Simulation summary

With the study of adsorption in HSE06+D4 (starting from r²SCAN's structures), we obtain for the (111) surface of Y2FeCrO6 in P21/c an energy of adsorption of H2O from the D4-corrected HSE06 hybrid functional of -1.13 eV.
Calculations on the (001) surface of HfGeO4 in I41/a with the study of adsorption in HSE06+D4 (starting from r²SCAN's structures) yield an energy of adsorption of H2O from the D4-corrected HSE06 hybrid functional of -1.01 eV, an energy of adsorption of NH3 from the D4-corrected HSE06 hybrid functional of -1.15 eV and an E_ads(H2O) − E_ads(NH3) (HSE06+D4) of 0.14 eV.